Simulation summary

* tetragonal Ba3Hf2O7 (No. 139), Ba_i defect, in the growth that favours it most: r2SCAN with HSE06 band edges ΔEf(q = +2) with the Fermi energy at the VBM -3.65 eV
* scheelite ScVO4, Cl_O defect, in the growth that favours it most: r2SCAN with HSE06 band edges ΔEf(q = +1) with the Fermi energy at the VBM -0.74 eV
* L-SbOF, Cl_O defect, in the growth that favours it most: r2SCAN+rVV10 with HSE06 band edges (remark: further charges may be stable) ΔEf(q = +1) with the Fermi energy at the VBM -0.52 eV
* tetradymite-type Bi2Te2Se, F_Te defect, in the growth that favours it most: r2SCAN+rVV10 with HSE06 band edges (remark: further charges may be stable) ΔEf(q = -1) with the Fermi energy at the VBM 2.18 eV
* trigonal BaBi2O6 (No. 162), O_i defect, in equilibrium with the phases into which the crystal would decompose: r2SCAN with HSE06 band edges ΔEf(q = +3) with the Fermi energy at the VBM -2.61 eV, ΔEf(q = +1) with the Fermi energy at the VBM -0.53 eV
* cubic Sr6TiO8 (No. 225), Ho_Sr defect, in the growth that favours it most: r2SCAN with HSE06 band edges (remark: further charges may be stable) ΔEf(q = 0) with the Fermi energy at the VBM 0.05 eV
* AlF3 (P4/nmm), Ge on Al's site, site 2c at 0.25 0.25 0.09, in the growth that favours it most: r2SCAN with HSE06 band edges ΔEf(q = 0) with the Fermi energy at the VBM 1.58 eV
* pre-perovskite PbTiO3 (No. 87), Ti_Pb defect, in the growth that favours it most: r2SCAN with HSE06 band edges (remark: further charges may be stable) ΔEf(q = +1) with the Fermi energy at the VBM -0.17 eV
* wurtzite ZnO, Al_Zn defect, in the growth that favours it most: r2SCAN with HSE06 band edges (remark: further charges may be stable) ΔEf(q = 0) with the Fermi energy at the VBM 0.22 eV
* Gd2S3-type Y2O3 (Pnma), Ca on Y's site, site 4c at 0.18 0.25 0.2, in the growth that favours it most: r2SCAN with HSE06 band edges ΔEf(q = 0) with the Fermi energy at the VBM 1.26 eV, ΔEf(q = -1) with the Fermi energy at the VBM 2.12 eV
* baddeleyite (ZrO2), Gd_Zr defect, in the growth that favours it most: r2SCAN with HSE06 band edges ΔEf(q = -1) with the Fermi energy at the VBM 2.80 eV
* monoclinic Cs3Pr2PmS6 (No. 12), Mn_Pm defect, in the growth that favours it most: r2SCAN+rVV10 with HSE06 band edges ΔEf(q = +4) with the Fermi energy at the VBM 0.51 eV, ΔEf(q = +3) with the Fermi energy at the VBM -0.10 eV, ΔEf(q = +2) with the Fermi energy at the VBM 0.45 eV, ΔEf(q = +1) with the Fermi energy at the VBM 0.52 eV
* Li2HfO3 (C2/c), Hf on Li's site, site 4e at 0 0.24 0.25, in the growth that favours it most: r2SCAN with HSE06 band edges (remark: further charges may be stable) ΔEf(q = +3) with the Fermi energy at the VBM -12.22 eV, ΔEf(q = +2) with the Fermi energy at the VBM -7.32 eV, ΔEf(q = +1) with the Fermi energy at the VBM -2.50 eV
* monoclinic Lu2Ti4O11 (No. 15), Nb_Ti defect, site 8f at 0.03 0.48 0.4, in the growth that favours it most: r2SCAN with HSE06 band edges ΔEf(q = +1) with the Fermi energy at the VBM -3.42 eV, ΔEf(q = 0) with the Fermi energy at the VBM 0.63 eV, ΔEf(q = -1) with the Fermi energy at the VBM 5.19 eV
* wurtzite BeSe (No. 186), Mn_Be defect, in the growth that favours it most: r2SCAN with HSE06 band edges (remark: further charges may be stable) ΔEf(q = +2) with the Fermi energy at the VBM 1.58 eV, ΔEf(q = +1) with the Fermi energy at the VBM 0.81 eV, ΔEf(q = 0) with the Fermi energy at the VBM 0.64 eV
* hexagonal Y2O2S (P-3m1), Gd on Y's site, in the growth that favours it most: r2SCAN with HSE06 band edges ΔEf(q = 0) with the Fermi energy at the VBM 0.01 eV, ΔEf(q = -1) with the Fermi energy at the VBM 4.12 eV
* monoclinic HfAs2O7 (No. 14), Co_Hf defect, in the growth that favours it most: r2SCAN with HSE06 band edges (remark: further charges may be stable) ΔEf(q = +2) with the Fermi energy at the VBM 2.19 eV, ΔEf(q = +1) with the Fermi energy at the VBM 1.57 eV, ΔEf(q = 0) with the Fermi energy at the VBM 2.64 eV, ΔEf(q = -1) with the Fermi energy at the VBM 4.91 eV, ΔEf(q = -2) with the Fermi energy at the VBM 8.69 eV
* Wadsley–Roth Nb9O21(PO4) (No. 82), O_i defect, in the growth that favours it most: r2SCAN with HSE06 band edges (remark: By its imaginary polar vibration the perfect crystal would distort at 0 K, and these numbers are for the undistorted form) ΔEf(q = +2) with the Fermi energy at the VBM 0.32 eV, ΔEf(q = +1) with the Fermi energy at the VBM 0.71 eV, ΔEf(q = 0) with the Fermi energy at the VBM 2.26 eV
* Sr3WN4 (Pmn21), Nb on W's site, in the growth that favours it most: r2SCAN with HSE06 band edges ΔEf(q = 0) with the Fermi energy at the VBM 1.53 eV
* triclinic Sc11Nb3O24 (No. 1), Ti_Nb defect, site 1a at 0.1 0.58 0.29, in the growth that favours it most: r2SCAN with HSE06 band edges (remark: further charges may be stable) ΔEf(q = 0) with the Fermi energy at the VBM 1.60 eV, ΔEf(q = -1) with the Fermi energy at the VBM 2.50 eV
* β-HfMo2O8 (No. 15), Nb_Hf defect, in the growth that favours it most: r2SCAN with HSE06 band edges (remark: further charges may be stable) ΔEf(q = +1) with the Fermi energy at the VBM -2.31 eV, ΔEf(q = 0) with the Fermi energy at the VBM 1.25 eV
* BaGa2Si2O8 (C2/c), O vacancy, site 8f at 0.25 0.12 0.0, in the growth that favours it most: r2SCAN with HSE06 band edges (remark: further charges may be stable) ΔEf(q = +2) with the Fermi energy at the VBM -4.53 eV
* monoclinic Ba6Sc2Al4O15 (No. 13), La_Ba defect, site 4g at 0.5 0.25 0.58, in the growth that favours it most: r2SCAN with HSE06 band edges ΔEf(q = +1) with the Fermi energy at the VBM -3.80 eV, ΔEf(q = 0) with the Fermi energy at the VBM 0.96 eV, ΔEf(q = -1) with the Fermi energy at the VBM 6.19 eV
* 6H-RbMgF3, Rb_i defect, in the growth that favours it most: r2SCAN with HSE06 band edges ΔEf(q = +1) with the Fermi energy at the VBM -2.48 eV
* monoclinic AlV3O9 (No. 15), Mn_V defect, site 4e at 0 0.49 0.25, in the growth that favours it most: r2SCAN with HSE06 band edges (remark: further charges may be stable) ΔEf(q = +2) with the Fermi energy at the VBM -0.06 eV, ΔEf(q = +1) with the Fermi energy at the VBM 0.54 eV, ΔEf(q = 0) with the Fermi energy at the VBM 1.88 eV, ΔEf(q = -1) with the Fermi energy at the VBM 4.79 eV
* monoclinic Ba5SrO6 (No. 12), K_Ba defect, site 4g at 0 0.34 0, in the growth that favours it most: r2SCAN with HSE06 band edges ΔEf(q = 0) with the Fermi energy at the VBM 0.55 eV
* Ba(PF6)F (P-1), Cl on F's site, site 2i at 0.28 0.59 0.59, in the growth that favours it most: r2SCAN with HSE06 band edges (remark: further charges may be stable) ΔEf(q = 0) with the Fermi energy at the VBM 0.73 eV
* rhombohedral CdSnF6 (No. 148), Sn_Cd defect, in the growth that favours it most: r2SCAN with HSE06 band edges (remark: further charges may be stable) ΔEf(q = 0) with the Fermi energy at the VBM 0.28 eV
* triclinic AlVO4 (No. 2), Si_V defect, site 2i at 0.2 0.1 0.84, in the growth that favours it most: r2SCAN with HSE06 band edges (remark: further charges may be stable) ΔEf(q = 0) with the Fermi energy at the VBM 1.61 eV, ΔEf(q = -1) with the Fermi energy at the VBM 3.50 eV
* wolframite-type MgWO4 (No. 13), Mg_W defect, in the growth that favours it most: r2SCAN with HSE06 band edges ΔEf(q = -4) with the Fermi energy at the VBM 17.14 eV
* monoclinic Tb3ONSe2 (No. 12), F_Se defect, site 4i at 0.21 0 0.15, in the growth that favours it most: r2SCAN with HSE06 band edges (remark: further charges may be stable) ΔEf(q = +1) with the Fermi energy at the VBM -1.31 eV
* rhombohedral Ca3WO6 (No. 148), Ca_i defect, in the growth that favours it most: r2SCAN with HSE06 band edges (remark: further charges may be stable) ΔEf(q = 0) with the Fermi energy at the VBM 3.73 eV